DFT results

Compound & Case & Functional & Remark & Lattice constant along the shortest axis [Å] & Intermediate lattice parameter [Å] & Maximum lattice parameter [Å] & V per formula unit [Å3] & Maximum displacement from an ideal lattice site [Å] \\
\hline
12-formula-unit cell of α-PbO₂-phase TiO₂ containing 4 Mg and 8 Sb in place of Ti atoms & lowest arrangement found, stress-free, space group P-1 & r²SCAN+rVV10 & not checked against measurements; the α-PbO2-type cell's phonons weren't tested & 4.642 & 5.109 & 5.627 & 33.35 & 0.19 \\
TiO₂ (anatase, 16 f.u.) with 2 of the Ti sites occupied by In and 1 of the O sites vacant & lowest arrangement found, stress-free, space group Pm & r²SCAN+rVV10 & not checked against measurements & 3.780 & 3.781 & 9.844 & 35.18 & 0.62 \\
16-formula-unit cell of α-PbO₂-phase TiO₂ containing 2 Sc and 1 W in place of Ti atoms & lowest arrangement found, stress-free, space group P1 & r²SCAN+rVV10 & not checked against measurements; the α-PbO2-type cell's phonons weren't tested & 4.575 & 4.937 & 5.533 & 31.24 & 0.22 \\